Computed values

α-quartz silica, substitutional cadmium on the silicon site (CdSi), charge state +2, total spin 2, approximate point group C2; PBEsol on HSE06 geometries (remark: a lower, rearranged state exists; the ground state is unsure); net spin on all the Cd atoms 0.05 electrons; net spin on all the O atoms 4.00 electrons; net spin on all the Si atoms -0.05 electrons
beta-gallium(III) oxide (C2/m), substitutional cadmium on the gallium site (CdGa), charge +1, spin 1, on the Ga site with 6 O at a mean 2.00 Å, about Cs symmetry; DD-PBE0 on HSE06 geometries; net spin on all the Cd atoms 0.18 electrons; net spin on all the Ga atoms -0.03 electrons; net spin on all the O atoms 1.85 electrons
zinc-blende SiGe, substitutional cadmium on the silicon site (CdSi), ordered alloy, near-C3v defect with charge q = 0 and electron spin S = 1; PBEsol on HSE06 geometries (remark: the ground state is unsure; probably depends on the cell's size); net spin on all the Cd atoms 0.14 electrons; net spin on all the Ge atoms 1.14 electrons; net spin on all the Si atoms 0.72 electrons